Computed values

MoH2Cp adsorbed on Mo/Si-terminated tetragonal MoSi2(110) was studied in rev-vdW-DF2, where its shortest Mo-Si distance (adsorbate Mo, surface Si) equals 2.40 Å, its nearest-neighbor distance from adsorbate Mo to surface Mo equals 2.64 Å, its shortest C-Mo distance (adsorbate C, surface Mo) equals 2.65 Å, its shortest H-Mo distance (adsorbate H, surface Mo) equals 1.89 Å, its longest Mo–C bond in the adsorbed species equals 2.37 Å and its largest C-C bond length inside the adsorbate equals 1.44 Å.